Computed values

Pd5S2 in C2/c, (100) surface by RPBE => work function 5.04 eV
TiAl3-type TaPt3 (114) by r2SCAN => work function 4.86 eV
orthorhombic Y2AlSi2 (211) in Immm by r2SCAN => work function 3.63 eV
tetragonal Fe2Co (110) in I4/mmm by r2SCAN => work function 4.88 eV
tetragonal Y2BiO (111) in P4/nmm by r2SCAN => work function 3.26 eV
tetragonal Ta4WGe3 (112) in I4/mcm by r2SCAN => work function 4.00 eV
orthorhombic Fe2GeB2 (131) in Cmmm by r2SCAN => work function 4.75 eV
Ta5Ga2Sn in Fmmm, (100) surface by r2SCAN => work function 4.45 eV